| Compound | System | Theory | Remark | Ga 1s XPS binding energy shift (initial-state approximation) referenced to the mean of all Ga sites in the defect-free film [eV] | Initial-state chemical shift of the Ga 1s XPS binding energy from the same atom's defect-free value [eV] |
|---|---|---|---|---|---|
| a-Ga-Zn-O (cation ratio Ga:Zn = 5:1) | Ga atom (neighbours O at 1.84, 1.84 and 1.87 Å; H at 1.60 Å; nearest metal Zn at 2.97 Å; 1.6 Å from the defect) at an O vacancy holding one H (charge +1; as H on metal; the missing O was bonded to 3 Ga; nearest metals Ga at 1.9 Å, Ga at 2.0 Å, Ga at 2.3 Å, Ga at 3.4 Å and Ga at 3.4 Å) | r2SCAN | not checked against measurements; a learned potential made the glass; without the cell's charged background, about 0.2 eV higher per unit of positive charge; with the core hole its sign may differ | 0.45 | 0.43 |